Computed values

Calculations on antifluorite K2Te(110) on top of P-AuBr(001), coincidence cell 2 with r²SCAN+rVV10 yield an ideal work of separation of 0.241 J/m2, a shortest interatomic distance across the interface of 3.15 Å and a dipole-induced potential shift at the interface of -0.671 eV.
Calculations on bct In(110) on top of cubic RbI(110), coincidence cell 3 with r²SCAN+rVV10 (remark: this method failed a lab check: work of separation) yield an ideal work of separation of 0.263 J/m2.
Calculations on P42/n Zr3Ge(100) on Pm-3m NbIr3(100) with r²SCAN+rVV10 yield an ideal work of separation of 5.14 J/m2, a shortest interatomic distance across the interface of 2.46 Å and a work function difference (Zr3Ge minus NbIr3) of -1.43 eV.
With r²SCAN+rVV10, we obtain for trigonal Ta2C(0001) on top of cubic TaN(100) an ideal work of separation of 3.85 J/m2, a shortest interatomic distance across the interface of 2.25 Å and a work function difference (Ta2C minus TaN) of 1.97 eV.
With r²SCAN+rVV10, we obtain for Fm-3m AgBr(100) on C2/m Al2O3(100) an ideal work of separation of 0.424 J/m2, a shortest interatomic distance across the interface of 3.02 Å and a dipole-induced potential shift at the interface of 0.0570 eV.
With r²SCAN+rVV10, we obtain for cubic CaSe(100) on top of tetragonal InGaAs2(001) [zincblende (100)] an ideal work of separation of 0.806 J/m2, a shortest interatomic distance across the interface of 3.06 Å and a dipole-induced potential shift at the interface of -1.03 eV.
With r²SCAN+rVV10, we obtain for orthorhombic P(010) on top of tetragonal BaTiO3(110) an ideal work of separation of 0.267 J/m2, a shortest interatomic distance across the interface of 1.67 Å and a dipole-induced potential shift at the interface of 1.05 eV.
Calculations on Ta-terminated Ta2N(0001) covered by Sn(100) with r²SCAN+rVV10 yield an ideal work of separation of 3.43 J/m2, a Young–Dupré contact angle of 0 ° and an equilibrium interfacial distance d0 of 2.28 Å.
Calculations on hexagonal Nb2GaC(0001) on top of hexagonal GaN(10-10) with r²SCAN+rVV10 (remark: this method failed a lab check: work of separation) yield an ideal work of separation of 3.74 J/m2.
With r²SCAN+rVV10, we obtain for Fm-3m SrF2(110) on R-3m KPrS2(10-14), fit 2 an ideal work of separation of 0.814 J/m2, a shortest interatomic distance across the interface of 2.46 Å and a dipole-induced potential shift at the interface of -1.02 eV.
Calculations on D019 Ti3Al(10-10) on top of hexagonal BN(0001), coincidence cell 2 with r²SCAN+rVV10 (remark: this method failed a lab check: work of separation) yield an ideal work of separation of 0.617 J/m2.
Calculations on cubic CdS(110) on top of bixbyite Dy2O3(110) with r²SCAN+rVV10 yield an ideal work of separation of 0.761 J/m2, a shortest interatomic distance across the interface of 2.17 Å and a dipole-induced potential shift at the interface of 1.63 eV.